At the DFT (PBEsol) level, ScAu8Ga2 (P-1) shows a ΘD (elastic) of 167.9 K.

According to DFT (PBEsol), CsKPtTe2 (Imm2, No. 44) has a ΘD (elastic) of 112.8 K.

At the DFT (PBEsol) level, LaSiZn3 (Fmm2, No. 42) shows a ΘD (elastic) of 375.8 K.

According to DFT (PBEsol), As2Ni3Sb2 (P2_1/c, No. 14) has a ΘD (elastic) of 306.9 K.